DFT results

crystal & theory & activation entropy at 298 K and 1 bar relative to the separated reactants on the singlet surface [J/(mol K)] & vibrational zero-point component of Δ‡H on the singlet PES referenced to the separated reactants [kJ mol⁻¹] \\
\hline
gas-phase formation of Ta(OH)2F3 and HF from Ta(OH)F4 and H2O by protonolysis & ωB97X-D3(BJ) & -148.9 & 6.0 \\
gas-phase silylation ScCp2Cl + SiH4 → Sc(SiH3)CpCl + CpH & ωB97X-D3(BJ) & -158.8 & 5.0 \\
gas-phase formation of Nb(OH)3F2 and HF from Nb(OH)2F3 and H2O by protonolysis & ωB97X-D3(BJ) & -154.3 & 4.3 \\
the gas-phase ligand exchange SiH3N(CH3)2 + BBr3 → SiH2BrN(CH3)2 + BHBr2 & ωB97X-D3(BJ) & -185.3 & 10.6 \\